Calculated properties

With r2SCAN, we obtain for rhombohedral Ba3SrRhO6 (R-3c, no. 167) (600 K) an a-axis lattice thermal conductivity of a single 100 nm grain of 1.5 W/(m·K), a κL along b in a single 100 nm grain of 1.5 W/(m·K) and a phonon thermal conductivity in the c direction inside one 100 nm grain of 2.2 W/(m·K).

With r2SCAN, we obtain for orthorhombic Er3O2F5 (Pnma, no. 62) (300 K) an a-axis lattice thermal conductivity of a single 100 nm grain of 2.6 W/(m·K), a κL along b in a single 100 nm grain of 1.7 W/(m·K) and a phonon thermal conductivity in the c direction inside one 100 nm grain of 2.0 W/(m·K).